Simulation summary

Sc₄Ni₃Si (Pmm2) by r²SCAN => elastic constant (C44) 46.6 GPa, elastic constant (C55) 23.8 GPa, elastic constant (C66) 54.0 GPa
CsRbSe₅ (Cm) by r²SCAN+rVV10 => bulk modulus 20 GPa
BaLaMn₂S₅ (P4/mmm) by r²SCAN => net moment 0.00 μB/atom
LaNiO₂(O₂) (P-1) by r²SCAN+U => mean Bader basin volume (La) 18.2 Å³, mean Bader basin volume (Ni) 9.5 Å³, mean Bader basin volume (O) 12.4 Å³